Relaxed structures from a DFT study of randomly placed P atoms on Al sites in RuAl (Pm-3m); 2.8 per 100 lattice sites, or 6% of the Al sites

They can include metastable forms, forms that only their symmetry keeps from distorting, and reference structures, such as a clean host or a free molecule. Many lattices were held, and may come from another functional. Learned potentials proposed many of the starting structures, and made any amorphous part.

A periodic cell (100 Al, 6 P and 106 Ru atoms), relaxed in PBEsol with the lattice free:
212
Lattice="-0.0023 -11.8774 5.9475 2.9695 -5.9386 -11.8959 14.8595 2.9728 2.9751" pbc="T T T"
Al 4.453 -7.423 -10.48
Ru 3.022 -8.855 -8.868
Ru 3.04 -6.004 -8.853
Ru 5.887 -5.987 -8.856
Ru 11.83 -5.891 -8.869
Ru 5.869 -8.843 -8.845
Ru 8.973 -5.868 -8.844
Al 7.417 -10.373 -7.501
Al 7.5 -7.428 -7.498
Al 4.463 -13.351 -7.427
Al 4.473 -10.459 -7.425
Al 10.382 -10.383 -7.423
Al 10.369 -7.503 -7.412
P 4.455 -7.415 -7.43
Al 13.353 -7.41 -7.435
Al 7.347 -4.472 -7.423
Al 13.438 -4.452 -7.438
Al 4.454 -4.384 -7.418
P 10.412 -4.439 -7.441
Al 16.347 -4.447 -7.421
Ru 11.877 -8.902 -5.953
Ru 14.853 -8.899 -5.95
Ru 3.058 -8.835 -6.033
Ru 5.924 -6.074 -5.962
Ru 2.993 -5.942 -5.959
Ru 11.794 -5.87 -6.02
Ru 8.981 -3.055 -6.023
Ru 11.833 -3.02 -5.995
Ru 2.975 -14.842 -5.942
Ru 5.944 -14.832 -5.941
Ru 2.971 -11.87 -5.95
Ru 11.882 -11.882 -5.945
Ru 6.005 -11.803 -5.887
Ru 8.861 -11.808 -5.897
Ru 5.983 -8.856 -5.907
Ru 8.878 -5.971 -5.925
Ru 14.851 -5.943 -5.945
Ru 2.91 -3.044 -5.873
Ru 5.944 -2.964 -5.944
Ru 14.854 -2.962 -5.942
Ru 8.77 -8.912 -5.818
Al 10.398 -16.322 -4.462
Al 7.457 -13.441 -4.46
Al 10.387 -13.364 -4.464
Al 13.347 -13.379 -4.463
Al 4.467 -13.342 -4.461
Al 4.391 -10.375 -4.471
Al 10.46 -10.384 -4.457
Al 13.372 -10.388 -4.458
Al 16.34 -10.389 -4.461
Al 10.457 -7.423 -4.467
Al 13.354 -7.409 -4.473
Al 16.351 -7.41 -4.461
P 7.43 -7.321 -4.48
P 1.487 -4.453 -4.46
Al 4.537 -4.476 -4.471
Al 7.429 -4.394 -4.476
Al 13.368 -4.447 -4.464
Al 16.27 -4.44 -4.454
Al 10.39 -1.495 -4.463
Al 13.379 -1.495 -4.46
Al 16.361 -1.488 -4.531
Al 4.458 -16.336 -4.449
Al 7.434 -16.338 -4.444
P 7.421 -10.484 -4.45
Al 4.388 -7.426 -4.391
Al 10.386 -4.472 -4.393
Ru 6.065 -8.916 -3.112
Ru 8.819 -8.909 -3.066
Ru 2.975 -14.842 -2.978
Ru 5.95 -14.84 -2.977
Ru 14.851 -14.84 -2.981
Ru 17.822 -14.838 -2.968
Ru 2.977 -11.879 -2.968
Ru 11.882 -11.887 -2.978
Ru 14.852 -11.88 -2.972
Ru 5.99 -11.815 -3.021
Ru 8.864 -11.819 -3.023
Ru 2.978 -8.91 -2.963
Ru 11.88 -8.904 -2.965
Ru 14.857 -8.899 -2.977
Ru 5.994 -6.004 -3.035
Ru 8.852 -6.014 -3.03
Ru 2.91 -5.871 -3.042
Ru 11.888 -5.938 -2.972
Ru 14.856 -5.935 -2.977
Ru 2.921 -3.025 -3.028
Ru 5.93 -2.971 -2.973
Ru 8.918 -2.967 -2.981
Ru 11.895 -2.968 -2.985
Ru 8.957 -14.885 -2.922
Ru 11.832 -14.887 -2.923
Ru 14.936 -2.896 -2.906
Al 4.451 -13.369 -1.487
Al 7.436 -13.362 -1.491
Al 13.362 -13.366 -1.481
Al 16.351 -13.368 -1.476
Al 10.394 -13.286 -1.494
Al 1.485 -10.398 -1.483
Al 4.479 -10.387 -1.504
Al 10.385 -10.388 -1.498
Al 13.37 -10.391 -1.487
Al 16.342 -10.386 -1.488
Al 1.488 -7.413 -1.496
Al 4.463 -7.418 -1.517
Al 10.386 -7.429 -1.507
Al 13.376 -7.421 -1.483
Al 16.354 -7.41 -1.498
Al 4.457 -4.462 -1.505
Al 7.426 -4.46 -1.498
Al 10.394 -4.457 -1.501
Al 16.362 -4.524 -1.504
Al 13.388 -4.44 -1.491
Al 7.425 -1.557 -1.482
Al 1.489 -1.49 -1.487
Al 4.456 -1.485 -1.489
Al 10.397 -1.477 -1.492
Al 13.3 -1.478 -1.483
Al 7.427 -10.392 -1.421
Al 7.424 -7.438 -1.426
Al 1.485 -4.449 -1.409
Ru 14.92 -2.912 -0.057
Ru 14.916 -0.051 -0.053
Ru 8.864 0.054 -0.056
Ru 2.983 -11.881 -0.004
Ru 5.93 -11.897 0.001
Ru 8.917 -11.894 0.006
Ru 11.888 -11.878 0.012
Ru 14.853 -11.872 0.004
Ru 2.98 -8.908 -0.007
Ru 5.925 -8.902 -0.006
Ru 8.929 -8.906 -0.001
Ru 11.878 -8.911 0
Ru 14.862 -8.907 0.002
Ru 2.981 -5.945 -0.007
Ru 5.934 -5.935 -0.012
Ru 8.918 -5.937 -0.01
Ru 11.882 -5.936 -0.007
Ru 14.862 -5.928 0.002
Ru 2.989 -2.963 0.004
Ru 5.932 -2.962 0.012
Ru 8.919 -2.962 0.002
Ru 11.884 -2.971 0.005
Ru 2.987 0.003 0.017
Ru 11.881 0.005 0.016
Ru 5.991 0.057 -0.05
Al 7.422 -10.396 1.416
Al 4.454 -13.366 1.503
Al 7.437 -13.366 1.49
Al 1.481 -13.289 1.49
Al 1.49 -10.395 1.488
Al 4.466 -10.398 1.497
Al 10.386 -10.396 1.497
Al 13.382 -10.399 1.498
Al 16.348 -10.403 1.501
Al 1.486 -7.423 1.481
Al 4.47 -7.432 1.495
Al 7.426 -7.43 1.489
Al 10.389 -7.429 1.495
Al 13.371 -7.418 1.48
Al 7.43 -4.456 1.478
Al 10.4 -4.452 1.487
Al 1.486 -4.444 1.494
Al 4.44 -4.446 1.495
Al 13.382 -4.442 1.474
Al 4.47 -1.454 1.507
Al 7.425 -1.459 1.488
Al 10.376 -1.462 1.487
Al 13.383 -1.486 1.474
Al 10.378 1.49 1.491
Al 13.38 1.482 1.482
Ru 2.982 -11.884 2.979
Ru 11.883 -11.879 2.958
Ru 14.912 -11.931 3.03
Ru 5.998 -11.823 3.033
Ru 8.855 -11.823 3.03
Ru 5.999 -8.96 3.032
Ru 8.852 -8.962 3.033
Ru 2.977 -8.897 2.971
Ru 11.884 -8.902 2.968
Ru 14.851 -8.907 2.971
Ru 2.972 -5.94 2.973
Ru 5.939 -5.937 2.972
Ru 8.915 -5.94 2.969
Ru 11.885 -5.936 2.973
Ru 14.858 -5.933 2.974
Ru 5.943 -2.967 2.965
Ru 8.908 -2.959 2.969
Ru 11.886 -2.959 2.971
Ru 14.852 -2.969 2.976
Ru 11.884 -0.003 2.964
Ru 14.845 0.003 2.975
Al 1.487 -10.392 4.467
Al 4.387 -10.384 4.466
P 7.428 -10.397 4.458
Al 10.471 -10.391 4.46
Al 13.376 -10.398 4.464
Al 4.464 -7.412 4.47
Al 10.39 -7.428 4.458
Al 13.371 -7.423 4.466
Al 7.415 -7.337 4.47
Al 10.394 -4.45 4.458
Al 13.367 -4.453 4.465
Al 13.377 -1.469 4.472
Ru 8.857 -8.953 5.889
Ru 5.991 -8.948 5.891
Ru 11.879 -5.94 5.948
Ru 14.863 -5.935 5.949
Ru 14.856 -2.961 5.944
Ru 11.879 -8.903 5.957
Ru 14.854 -8.908 5.958
Al 13.374 -7.412 7.44

A periodic cell (100 Al, 6 P and 106 Ru atoms), relaxed in PBEsol with the lattice free:
212
Lattice="-2.9701 5.9488 -11.8863 2.9682 -11.8974 -5.9427 -14.8452 -2.9746 -0.0014" pbc="T T T"
Ru -0.06 -5.889 -17.771
Al -7.423 -7.434 -16.415
Al -13.289 -7.434 -16.348
Al -10.387 -7.437 -16.336
Al -4.463 -7.432 -16.329
Al -7.427 -4.473 -16.335
Al -4.541 -4.477 -16.328
P -1.477 -4.459 -16.343
Ru -11.889 -8.939 -14.86
Ru -14.905 -6.008 -14.914
Ru -11.878 -5.94 -14.859
Ru -2.925 -5.889 -14.908
Ru -0.058 -5.89 -14.91
Ru -14.839 -2.977 -14.852
Ru -11.875 -2.98 -14.859
Ru -8.912 -2.978 -14.865
Ru -5.928 -2.975 -14.855
Ru -2.912 -3.043 -14.918
Ru -8.847 -8.873 -14.807
Ru -8.851 -6.01 -14.802
Ru -5.995 -6.008 -14.78
Al -13.379 -10.41 -13.368
Al -10.383 -10.33 -13.369
Al -13.377 -7.446 -13.374
Al -10.462 -7.438 -13.371
P -7.421 -7.439 -13.366
Al -4.366 -7.425 -13.441
Al -1.495 -7.429 -13.44
Al -13.366 -4.474 -13.381
Al -10.378 -4.478 -13.372
Al -4.443 -4.486 -13.368
Al -7.415 -4.396 -13.366
Al -16.33 -1.491 -13.372
Al -13.358 -1.486 -13.366
Al -10.391 -1.49 -13.369
Al -7.429 -1.487 -13.37
Al -4.446 -1.499 -13.384
Al -1.487 -1.503 -13.385
Al -7.423 1.48 -13.371
Al -4.456 1.49 -13.369
Al -1.498 -4.481 -13.285
Ru -8.83 -6.002 -11.95
Ru -11.888 -8.928 -11.885
Ru -8.825 -8.878 -11.948
Ru -5.93 -8.833 -11.89
Ru -5.917 -6.046 -11.888
Ru -14.836 -5.949 -11.897
Ru -11.874 -5.945 -11.878
Ru -14.854 -2.986 -11.887
Ru -11.867 -2.985 -11.882
Ru -8.919 -2.988 -11.872
Ru -5.927 -2.987 -11.888
Ru -2.979 -2.975 -11.899
Ru -14.855 0.011 -11.883
Ru -11.866 0.009 -11.875
Ru -8.918 0.005 -11.873
Ru -5.933 0.004 -11.883
Ru -2.968 -0.005 -11.884
Ru -14.848 2.967 -11.89
Ru -11.885 2.962 -11.877
Ru -8.903 2.966 -11.874
Ru -5.95 2.973 -11.88
Ru -2.961 2.974 -11.888
Ru -0.077 -8.872 -11.832
Ru -2.979 -8.826 -11.778
Ru -2.984 -6.052 -11.781
Ru -0.064 -6.004 -11.842
Al -13.365 -1.489 -10.474
Al -7.42 -1.492 -10.473
Al -4.451 -10.473 -10.416
Al -13.293 -10.423 -10.411
Al -10.383 -10.401 -10.42
Al -7.413 -10.413 -10.43
Al -13.372 -7.444 -10.401
Al -10.376 -7.442 -10.418
P -4.551 -7.442 -10.415
P -1.394 -7.428 -10.396
Al -13.363 -4.456 -10.39
Al -10.38 -4.453 -10.39
Al -7.409 -4.471 -10.404
Al -4.462 -4.396 -10.403
Al -1.493 -4.399 -10.407
Al -16.32 -1.487 -10.389
Al -10.392 -1.488 -10.378
Al -4.466 -1.485 -10.388
Al -1.477 -1.482 -10.391
Al -16.335 1.484 -10.387
Al -13.357 1.489 -10.38
Al -10.391 1.479 -10.365
Al -7.435 1.487 -10.38
Al -4.458 1.472 -10.389
Al -4.454 4.389 -10.399
Al -7.48 -7.433 -10.329
Ru -5.861 -8.88 -8.981
Ru -0.07 -8.875 -8.961
Ru -2.967 -8.817 -9.024
Ru -2.97 -6.06 -9.027
Ru -5.858 -5.984 -8.977
Ru -0.067 -5.998 -8.963
Ru -11.884 -11.889 -8.912
Ru -8.902 -11.886 -8.926
Ru -5.952 -11.883 -8.92
Ru -11.88 -8.92 -8.916
Ru -8.906 -8.937 -8.92
Ru -11.865 -5.944 -8.927
Ru -8.912 -5.928 -8.923
Ru -2.973 -2.984 -8.913
Ru -0.005 -2.977 -8.915
Ru -14.792 -2.915 -8.854
Ru -11.933 -2.922 -8.865
Ru -8.849 -2.925 -8.868
Ru -5.993 -2.929 -8.861
Ru -11.934 -0.047 -8.87
Ru -8.848 -0.042 -8.865
Ru -2.969 0.001 -8.921
Ru -5.944 2.957 -8.912
Ru -2.963 2.975 -8.905
Ru -14.79 -0.054 -8.849
Ru -6.002 -0.052 -8.849
Ru -8.973 3.023 -8.842
Al 1.471 -10.403 -7.509
Al -1.499 -4.476 -7.451
Al -10.4 -13.384 -7.426
Al -10.405 -10.421 -7.425
Al -7.415 -10.394 -7.444
Al -4.445 -10.397 -7.446
Al -1.481 -10.395 -7.434
Al -13.366 -7.44 -7.443
Al -10.385 -7.431 -7.438
Al -7.41 -7.435 -7.445
Al -4.444 -7.434 -7.372
Al -1.483 -7.447 -7.357
Al 1.469 -7.439 -7.433
Al -13.36 -4.535 -7.429
Al -7.412 -4.539 -7.441
Al -4.452 -4.464 -7.443
Al -10.394 -4.437 -7.429
P -13.363 -1.488 -7.43
Al -10.393 -1.486 -7.431
P -7.426 -1.489 -7.434
Al -4.382 -1.485 -7.429
Al -1.477 -1.478 -7.427
Al -10.386 1.403 -7.422
Al -4.472 1.49 -7.415
Al -1.569 1.497 -7.413
Al -7.424 1.578 -7.408
Ru -8.907 -11.888 -5.952
Ru -11.872 -8.924 -5.956
Ru -5.94 -8.927 -5.952
Ru -2.966 -8.933 -5.952
Ru -0.002 -5.944 -5.957
Ru -14.792 -2.912 -6.001
Ru -11.934 -2.92 -5.995
Ru -8.851 -2.919 -5.995
Ru -5.998 -2.915 -6.005
Ru -14.796 -0.052 -6.003
Ru -11.936 -0.046 -5.99
Ru -8.853 -0.044 -5.991
Ru -5.995 -0.048 -6.005
Ru -11.938 -11.954 -5.893
Ru -5.944 -11.89 -5.947
Ru -2.96 -11.895 -5.949
Ru 0.054 -11.834 -5.874
Ru 0.054 -8.983 -5.891
Ru -8.906 -8.924 -5.948
Ru -11.868 -5.944 -5.939
Ru -8.912 -5.941 -5.944
Ru -5.933 -5.939 -5.949
Ru -2.969 -5.938 -5.949
Ru -2.971 -2.981 -5.942
Ru -0.011 -2.977 -5.941
Ru -2.971 0.007 -5.932
Al -10.402 -10.418 -4.463
Al -7.413 -10.422 -4.451
Al -13.36 -7.435 -4.46
Al -10.39 -7.44 -4.458
Al -7.422 -7.434 -4.467
Al -4.452 -7.44 -4.46
Al -1.475 -7.444 -4.462
Al 1.484 -7.362 -4.462
Al -13.364 -4.456 -4.47
Al -1.486 -4.464 -4.454
Al -10.391 -4.438 -4.484
Al -7.42 -4.448 -4.467
Al -4.466 -4.448 -4.468
Al -10.394 -1.482 -4.476
Al -4.466 -1.489 -4.466
Al -1.479 -1.475 -4.468
Al -4.477 1.413 -4.467
Al -1.489 1.5 -4.465
Al -13.366 -1.485 -4.383
Al -7.422 -1.484 -4.381
Ru -2.969 -5.953 -2.974
Ru -0.006 -5.954 -2.966
Ru -11.876 -5.944 -2.976
Ru -8.907 -5.945 -2.978
Ru -5.941 -5.948 -2.976
Ru -14.851 -2.983 -2.974
Ru -11.87 -2.979 -2.978
Ru -8.918 -2.978 -2.978
Ru -5.93 -2.977 -2.97
Ru -2.969 -2.969 -2.97
Ru -0.001 -2.969 -2.972
Ru -5.932 0.012 -2.959
Ru -2.974 -0.002 -2.967
Al -10.392 -4.468 -1.485
Al -7.422 -4.456 -1.487
Al -13.374 -4.447 -1.48
Al -10.395 -1.486 -1.488
Al -7.429 -1.49 -1.483
Al -4.441 -1.477 -1.467
Al -1.489 -1.479 -1.467

A periodic cell (100 Al, 6 P and 106 Ru atoms), relaxed in PBEsol with the lattice free:
212
Lattice="0.0002 -5.9399 11.875 -8.9159 8.9193 5.9422 -11.8916 -8.9208 -2.9744" pbc="T T T"
Ru -11.886 -8.917 -2.968
Al -13.375 -7.431 -1.487
Al -10.386 -7.426 -1.491
Ru -8.87 -5.878 -0.074
Ru -8.868 -3.041 -0.077
Ru -5.997 -3.04 -0.073
Ru -11.881 -8.908 0.003
Ru -11.884 -5.952 0.001
Ru -14.861 -5.946 -0.002
Al -13.376 -7.443 1.5
Al -10.404 -7.433 1.486
Al -16.354 -4.453 1.482
Al -13.377 -4.46 1.48
Al -10.396 -4.455 1.469
Al -7.431 -4.463 1.549
Al -4.467 -4.461 1.469
Al -13.385 -1.478 1.484
Al -10.398 -1.5 1.472
Al -7.434 -1.498 1.467
Al -4.468 -1.495 1.472
Al -1.486 -1.483 1.49
Al -4.459 1.489 1.491
Ru -17.785 0.078 2.9
Ru -14.914 0.076 2.903
Ru -11.945 -11.829 3.028
Ru -11.94 -8.987 3.043
Ru -8.928 -8.917 2.969
Ru -14.875 -5.94 2.966
Ru -11.873 -5.94 2.968
Ru -8.936 -5.944 2.969
Ru -5.932 -5.945 2.963
Ru -17.84 -2.964 2.978
Ru -14.854 -2.97 2.979
Ru -11.896 -2.984 2.971
Ru -8.919 -2.977 2.969
Ru -5.942 -2.967 2.967
Ru -2.983 -2.981 2.969
Ru -11.902 0 2.974
Ru -8.912 0.001 2.965
Ru -5.947 -0.007 2.969
Ru -2.979 0.005 2.976
Ru -8.919 2.969 2.973
Ru -5.945 2.974 2.973
Al -13.378 -7.361 4.382
Al -7.432 -7.43 4.377
Al -19.31 -1.469 4.446
Al -16.347 -1.466 4.439
Al -10.406 -1.487 4.378
Al -1.485 -1.485 4.386
Al -13.322 4.462 4.432
P -13.384 -10.401 4.45
Al -10.313 -10.39 4.49
Al -10.414 -7.438 4.466
Al -16.341 -4.468 4.462
Al -13.366 -4.462 4.475
Al -10.404 -4.472 4.48
Al -7.443 -4.461 4.462
Al -4.463 -4.461 4.467
Al -13.377 -1.479 4.451
Al -7.441 -1.488 4.46
Al -4.45 -1.485 4.462
Al -16.351 1.421 4.523
Al -13.38 1.48 4.455
Al -10.406 1.473 4.462
Al -7.443 1.476 4.461
Al -4.447 1.482 4.464
Al -10.402 4.461 4.458
Al -7.43 4.467 4.455
Ru -11.932 -11.812 5.869
Ru -14.756 -8.92 5.932
Ru -11.986 -8.918 5.934
Ru -17.832 -2.965 5.937
Ru -14.867 -2.979 5.924
Ru -5.94 -2.987 5.918
Ru -17.846 0 5.948
Ru -14.846 0.004 5.936
Ru -5.941 0.013 5.929
Ru -14.91 3.035 5.871
Ru -11.904 2.961 5.932
Ru -8.912 2.968 5.932
Ru -5.943 2.97 5.944
Ru -11.894 5.952 5.943
Ru -8.914 5.951 5.942
Ru -8.877 -8.858 5.994
Ru -14.806 -6.012 6.006
Ru -11.938 -6.003 5.991
Ru -8.865 -5.994 5.977
Ru -6.003 -5.998 5.99
Ru -11.826 -2.925 5.989
Ru -8.981 -2.921 5.988
Ru -2.919 -2.916 5.995
Ru -11.835 -0.059 5.994
Ru -8.973 -0.059 5.996
Ru -2.922 -0.061 6.008
Al -10.399 -10.391 7.418
Al -10.404 -7.451 7.42
Al -16.412 -7.439 7.414
P -13.377 -7.433 7.412
P -7.426 -7.428 7.422
Al -4.398 -7.435 7.429
Al -16.339 -4.464 7.423
Al -10.403 -4.549 7.422
Al -4.462 -4.46 7.417
Al -1.486 -4.526 7.423
Al -13.367 -4.377 7.423
Al -7.441 -4.384 7.418
Al -19.332 -1.49 7.438
Al -16.346 -1.485 7.428
Al -13.446 -1.494 7.424
P -10.403 -1.491 7.422
Al -7.357 -1.494 7.418
Al -4.525 -1.48 7.431
Al -16.346 1.499 7.413
Al -13.377 1.483 7.417
Al -7.437 1.478 7.424
Al -4.443 1.483 7.435
Al -10.403 1.556 7.426
Al -10.405 4.456 7.424
Al -7.428 4.46 7.425
Al -13.375 -10.47 7.484
Ru -11.939 -8.855 8.841
Ru -14.807 -8.847 8.835
Ru -14.8 -5.998 8.849
Ru -8.867 -6.009 8.848
Ru -5.998 -6.011 8.836
Ru -2.921 -2.903 8.839
Ru -8.972 -0.062 8.846
Ru -11.874 -11.883 8.906
Ru -8.825 -11.871 8.912
Ru -8.827 -8.928 8.912
Ru -6.046 -8.929 8.917
Ru -11.949 -5.994 8.862
Ru -17.84 -5.943 8.911
Ru -2.983 -5.932 8.917
Ru -17.839 -2.969 8.914
Ru -14.861 -2.973 8.929
Ru -5.937 -2.989 8.921
Ru -11.829 -2.918 8.855
Ru -8.978 -2.925 8.851
Ru -11.835 -0.06 8.852
Ru -14.856 -0.002 8.918
Ru -5.944 0.004 8.911
Ru -11.898 2.973 8.915
Ru -8.909 2.975 8.917
Ru -5.941 2.978 8.906
Ru -8.907 5.944 8.91
Al -16.34 -4.469 10.314
Al -13.378 -10.392 10.379
Al -10.471 -10.384 10.355
P -7.431 -10.405 10.381
Al -16.34 -7.417 10.386
Al -10.399 -7.436 10.372
Al -4.473 -7.435 10.382
Al -13.373 -4.457 10.381
Al -10.407 -4.471 10.356
Al -7.443 -4.465 10.369
Al -4.455 -4.457 10.372
Al -19.324 -4.447 10.398
Al -1.485 -4.44 10.38
Al -16.345 -1.482 10.416
Al -13.393 -1.484 10.406
Al -7.438 -1.489 10.382
Al -4.44 -1.474 10.384
Al -13.377 1.476 10.388
Al -10.404 1.478 10.383
Al -7.437 1.476 10.38
Al -10.399 4.472 10.403
Al -7.431 4.478 10.409
Al -13.389 -7.416 10.47
Al -7.432 -7.362 10.457
Al -10.4 -1.482 10.464
Ru -14.863 -8.915 11.861
Ru -11.882 -8.91 11.869
Ru -17.778 -5.877 11.931
Ru -14.921 -5.881 11.924
Ru -11.883 -5.941 11.86
Ru -8.935 -5.94 11.869
Ru -5.932 -5.936 11.871
Ru -2.976 -5.937 11.871
Ru -17.796 -3.029 11.94
Ru -14.91 -3.036 11.936
Ru -11.905 -2.97 11.861
Ru -8.913 -2.983 11.864
Ru -5.941 -2.968 11.865
Ru -2.983 -2.969 11.875
Ru -11.906 0.001 11.869
Ru -8.909 0.013 11.875
Ru -5.94 -0.002 11.881
Ru -14.909 0.066 11.94
Ru -11.898 2.982 11.863
Ru -8.907 2.979 11.87
Al -16.35 -1.483 13.299
Al -4.446 -1.47 13.349
Al -16.346 -7.494 13.359
Al -10.408 -4.452 13.359
Al -7.428 -4.456 13.354
Al -19.398 -4.427 13.355
P -16.348 -4.444 13.369
Al -13.314 -4.444 13.365
Al -13.399 -1.482 13.364
Al -10.405 -1.482 13.353
Al -7.437 -1.486 13.357
Al -10.405 1.496 13.356
Al -7.417 1.507 13.374
Ru -11.894 -2.967 14.846
Ru -11.893 0.003 14.842
Ru -8.916 0.011 14.845
Ru -5.947 0.011 14.838
Ru -8.906 2.981 14.85
Ru -14.959 -2.955 14.858
Al -10.403 1.497 16.333
Al -7.421 1.505 16.333
